* Tl3SbTe3 in R3m, no. 160, +4.5% [0001]/[11-20] shear strain: GGA-PBEsol mean distance to the nearest neighbour 3.008 Å
* cubic TiPbO3 in Pm-3m, no. 221, Pmmm prior to relaxation: GGA-PBEsol (remark: without LO-TO splitting) top optical phonon 487 cm-1; vs experimental value: TiPbO3 (tetragonal, P4mm): highest zone-centre phonon = 794 cm⁻¹ (single crystal, A1(LO3) mode, Raman)
* RuMoWO9 in P4mm, no. 99: GGA-PBEsol volume 13.4 Å³/atom
* ordered Ge0.25Si0.75O2 in C2/m, no. 12, under biaxial strain of +2.25% in the (010) plane: GGA-PBE lattice constant a 8.773 Å, lattice constant b 5.435 Å, lattice constant c 4.397 Å, density 4.513 g/cm³, mean distance to the nearest neighbour 1.782 Å, shortest distance from Ge to its first shell of neighbours 1.868 Å
* NiCoFe2 in P4/mmm, no. 123: GGA-PBE density of states within about 0.2 eV of the Fermi level 1.080 states/eV per atom, mean Fermi velocity 3.112 10⁵ m/s, spin polarisation near the Fermi level -36.74 %, largest spin moment on one atom 2.537 μB
* ordered Ga0.75In0.25P0.75Sb0.25 in Pmm2, no. 25: r²SCAN volume 23.5 Å³/atom
* SnCdN2 in R3m, no. 160: GGA-PBE density of states within about 0.2 eV of the Fermi level 0.171 states/eV per atom, mean Fermi velocity 1.863 10⁵ m/s
* Zn2AgAuNa2 in P-6m2, no. 187: GGA-PBE energy of formation -0.12 eV/atom